We ran MS1 on a (100) thin film of LaMgY (about 8 Å thick) and found that its near-Fermi-level density of states (DOS, window half-width ≈ 0.2 eV) is 1.238 states/eV per atom.

We ran DFT-PBEsol on the (010) face of FeIr5 (Cm) (8.1 Å film) and found that its near-Fermi-level density of states (DOS, window half-width ≈ 0.2 eV) is 1.272 states/eV per atom, its spin polarization ratio near the Fermi energy is -1.88 % and its maximum site-projected spin moment is 2.839 μB.

When the (010) surface of La4BBrCl4 (C2/m) (8.2 Å film) is calculated with DFT-PBEsol, the near-Fermi-level density of states (DOS, window half-width ≈ 0.2 eV) is 0.599 states/eV per atom.

We ran hybrid DFT (HSE06) on the (100) face of PRuSr (P4/nmm) (10.0 Å film) and found that its near-Fermi-level density of states (DOS, window half-width ≈ 0.2 eV) is 0.521 states/eV per atom.

We ran hybrid DFT (HSE06) on the (100) surface of CaMg2Cu4 (I4/mmm) (6.6 Å film) (remark: doubtful) and found that its near-Fermi-level density of states (DOS, window half-width ≈ 0.2 eV) is 0.419 states/eV per atom.

We ran DFT-PBEsol on the (100) surface of Ti2In3 (P4/m) (10.1 Å film) and found that its near-Fermi-level density of states (DOS, window half-width ≈ 0.2 eV) is 0.886 states/eV per atom.

We ran DFT-PBEsol on ordered Fe2Ga0.5Al2.5 (P4/mmm) and found that its near-Fermi-level density of states (DOS, window half-width ≈ 0.2 eV) is 0.692 states/eV per atom, its spin polarization ratio near the Fermi energy is -50.73 %, its shear modulus (VRH average) is 86.21 GPa, its Young's modulus (Voigt–Reuss–Hill average) is 217.3 GPa, its second-order elastic constant C11 is 258.3 GPa and its second-order elastic constant C12 is 116.3 GPa.

We ran DFT (r2SCAN) on a (311) film of PtAl2 (about 7 Å thick) and found that its near-Fermi-level density of states (DOS, window half-width ≈ 0.2 eV) is 0.500 states/eV per atom.